Computed values

Within optB88-vdW//rev-vdW-DF2, the reaction 1/2 [Cu(iPr-amd)]2(g) → Cu(s) + 1/2 HiPr-amd(g) + 1/2 CH3CH(CH3)NC(CH3)NC(CH3)CH3(g) (HiPr-amd: N,N'-diisopropylacetamidine, iPr-amd: N,N'-diisopropylacetamidinate) (remark: this method missed its lab check, putting depositions too far uphill) is found to have an electronic energy change of the reaction, ΔE of -0.02 eV, a Gibbs reaction energy at 200 °C, all gases at 1 bar each of -0.59 eV, a Gibbs reaction energy at 300 °C, all gases at 1 bar each of -0.70 eV and a Gibbs reaction energy at 400 °C, all gases at 1 bar each of -0.81 eV. Within RPBE//rev-vdW-DF2, solid nickel formation via NiCl2(g) + 2/3 NH3(g) → Ni(s) + 1/3 N2(g) + 2 HCl(g) (remark: this method missed its lab check, putting depositions too far uphill) is found to have an electronic energy change of the reaction, ΔE of -0.42 eV, a Gibbs reaction energy at 200 °C, all gases at 1 bar each of -0.85 eV, a Gibbs reaction energy at 300 °C, all gases at 1 bar each of -0.90 eV and a Gibbs reaction energy at 400 °C, all gases at 1 bar each of -0.96 eV.